Simulation summary

DFT (r2SCAN) gives PtCu4 (Immm) a density of states within about 0.4 eV of the Fermi level of 0.347 states/eV per atom.